Computed values

| crystal | case | theory | remark | ΔE_sub of P relative to the most stable P state there [eV] | energy of the P–vacancy complex on Ru sites above the most stable P configuration there [eV] | ΔE of the P interstitial or interstitialcy vs. the most stable P configuration there [eV] |
|---|---|---|---|---|---|---|
| P diffusion along the coincidence interface of Ru(0001) with O-terminated α-quartz SiO2(0001) | matched at 13:4 surface cells, rotated by 13.9°, SiO2 strained by -0.9% and -0.9% | r²SCAN | this method missed its lab check; an idealized interface | 0.62 | 0.59 | 0.00 |